{"compound": "orthorhombic K2NaBr3", "space_group": "Immm", "method": "DFT-HSE06", "computed bandgap [eV]": 5.34}
{"compound": "Mg2SeTe", "space_group": "I-42d", "system": "+1.2% biaxial strain in the (001) plane", "method": "DFT-PBEsol", "static εr": 7.8}
{"compound": "triclinic ZnHgC4N4Se3S", "space_group": "P1", "method": "DFT-r2SCAN", "remark": "without LO-TO splitting", "ω_max(Γ) [1/cm]": 2214}
{"compound": "orthorhombic RaMg2TeS2", "space_group": "Immm", "method": "PET-MAD-S 1.6 (machine-learned potential)", "remark": "without LO-TO splitting", "ω_max(Γ) [1/cm]": 318}